transition-state theory on rev-vdW-DF2//r2SCAN+rVV10 run on clean Ru(0001), reaction Ru(EtCp)2 → C14H17Ru* + H* (by C-H scission; Ru(EtCp)2 = bis(ethylcyclopentadienyl)ruthenium) at a full inhibitor layer of (dimethylamino)trimethylsilane (bound by SiMe3(NMe2) → SiC5H14N* + ½ H2; 1.9 per nm²), 1.57 nm² cell, gas at 10 Pa (remark: not checked against measurements; from a constrained structure, not a true saddle; the inhibitors move aside, over an unknown barrier; the top may be a constrained point on the way into the layer; with estimated vibrations) finished: activation energy of the reaction from the adsorbed state, from the local Arrhenius slope at 250 °C = 0.51 eV, decadic logarithm of the rate coefficient in s⁻¹ for reaction out of the adsorbed state at 250 °C = 7.2, log10 of the rate constant of the reverse reaction in s⁻¹ at 250 °C = 8.6, log10 of the reactive sticking coefficient at 250 °C = -6.7
RPBE//rev-vdW-DF2 run on decomposition of adsorbed Al(acac)(N(CH3)2)2 to adsorbed Al(N(CH3)2)2 and adsorbed acetylacetonate on the Al/Ir-terminated (110) surface of IrAl, acac: acetylacetonate (remark: this method puts whole depositions too far uphill) finished: Δ_rE for separately adsorbed species = -0.09 eV
B2GP-PLYP-D3(BJ)//ωB97X-D3(BJ) run on the gas-phase dissociative electron attachment e⁻ + TeCl(NCO) → TeCl⁻ + NCO (remark: not checked against measurements) finished: thermochemical onset at 0 K = 0.30 eV
r2SCAN run on polar orthorhombic (space group No. 29) Hf0.5Zr0.5O2 co-substituted with Gd (12.5% of cation sites) and Ce (6.25% of cation sites) plus compensating O-site vacancies (3.12% of O sites), stress-free, one quasi-random Hf13Zr13Gd4Ce2O62 cell, lowest unconstrained path found for polarization reversal in 32 formula units (remark: not checked against measurements; the polar phase is strongly distorted; a more distorted form of the stress-free polar phase is lower) finished: ferroelectric switching barrier = 70.9 meV per formula unit
RPBE//rev-vdW-DF2 run on SiH2Cl adsorbed on the (111) facet of CoSi2 with Si as the terminating layer (remark: the same calculation in rev-vdW-DF2 missed its lab check) finished: ΔE_f (vs. SiH4(g), HCl(g), H2(g)) = -1.10 eV
LC-ωPBE-D3(BJ)/SMD//B3LYP-D4 run on the aqueous cleavage of the Si-O bond of Si(OH)2F-OSiH3 (a cluster model of SiO2) by acid hydrolysis with H3O⁺, 3 further explicit waters, etchant at 1 mol/L, associative path (remark: this method missed its lab check; in ωB97M-V/SMD it lies below a neighboring minimum, so is no barrier from that side; probably too high, as the hydronium must stay beside the bond) finished: ΔG of TS1 for Si-O bond formation at 25 °C with respect to the separate reactants = 62.0 kJ/mol
LAK on r2SCAN geometries run on non-crystalline In–Ga–Zn oxide with [In]:[Ga]:[Zn] = 4:2:3, O atom (bonded to 2 In and 1 Ga; 3.65 Å from the defect) at interstitial H (charge -1; as a hydroxyl; nearest metals Ga at 2.2 Å, Zn at 2.2 Å, Ga at 2.5 Å, Zn at 2.6 Å and In at 3.1 Å) (remark: such values missed their lab check; a learned potential made the glass; metals trap two of the electrons, and in HSE06 such forms are almost never as stable as charge +1; includes a lasting rearrangement of the glass) finished: ¹⁷O quadrupole coupling C_Q (eQV_zz/h) = 3.31 MHz
r2SCAN+rVV10//rev-vdW-DF2 run on reaction Mo(CH2CHCHCH2)3(g) + 3 chd(g) → Mo(s) + 3 cyclo[CH2CH2CH2CH2CHCH](g) + 3 CH2CHCCH(g), chd: 1,3-cyclohexadiene (remark: this method missed its lab check, putting depositions too far uphill) finished: reaction energy without zero-point or thermal corrections = 2.96 eV, Gibbs free energy of reaction at 200 °C and 1 bar partial pressure of each gas = 0.77 eV, Gibbs free energy of reaction at 300 °C and 1 bar partial pressure of each gas = 0.33 eV, Gibbs free energy of reaction at 400 °C and 1 bar partial pressure of each gas = -0.10 eV
PBE0-D3(BJ) run on gas-phase reaction Ti(CH2tBu)(NMe2)3 → Ti(NMe2)3 + CH2tBu finished: Ti-C bond distance to the departing ligand in the reactant complex = 2.123 angstrom, total Wiberg-Mayer bond index to the leaving ligand = 0.76, reciprocal of the compliance constant of the bond that breaks = 162 N/m, atoms-in-molecules (AIM) charge on the leaving ligand in the reactant = -0.54 e, non-ZPE-corrected dissociation energy to fragments in their unrelaxed geometries = 318 kJ/mol
transition-state theory on rev-vdW-DF2//r2SCAN+rVV10 run on monoclinic ZrO2(-111), hydroxylated (4.5 bridging OH per nm²), reaction Ru(PhEt)(Et-chd) → Ru(PhEt)* + Et-chd (Ru(PhEt)(Et-chd) = (1-ethyl-1,4-cyclohexadiene)(ethylbenzene)ruthenium), 1.33 nm² cell, gas at 10 Pa (remark: this method missed its lab check on sticking probabilities; a lower path may exist; a structure isn't fully relaxed; with estimated vibrations) finished: log10(net TOF / s⁻¹) at 150 °C, without competing reactions = -20.2, log10(net TOF / s⁻¹) at 250 °C, without competing reactions = -16.7, log10(net TOF / s⁻¹) at 350 °C, without competing reactions = -14.2, log10(net TOF / s⁻¹) at 450 °C, without competing reactions = -12.4
transition-state theory on r2SCAN+rVV10 run on bare Cu(111), reaction Hf(OtBu)4 → C16H35HfO4* + H* (by C-H scission; Hf(OtBu)4 = tetrakis(tert-butoxo)hafnium) at a full inhibitor layer of butanethiol (bound by BuSH → C4H9S* + ½ H2; 6.1 per nm²), less one molecule per cell,, 1.48 nm² cell, gas at 10 Pa (remark: not checked against measurements; a surface atom is drawn up, over an unknown barrier; an unconfirmed saddle; with estimated vibrations) finished: activation energy of the reaction from the adsorbed state, from the local Arrhenius slope at 250 °C = 2.46 eV, log10(A / s⁻¹) for the reaction from the adsorbed state at 250 °C = 11.6, decadic logarithm of the rate coefficient in s⁻¹ for reaction out of the adsorbed state at 250 °C = -12.1, log10 of the rate constant of the reverse reaction in s⁻¹ at 250 °C = 7.1, log10 of the reactive sticking coefficient at 250 °C = -25.6
r2SCAN-D4//ωB97X-D3(BJ) run on gas-phase dissociative ionization e⁻ + IrCp(CO)(PF3) → IrCp(PF3)⁺ + CO + 2 e⁻ (remark: not checked against measurements) finished: thermochemical onset at 0 K = 10.22 eV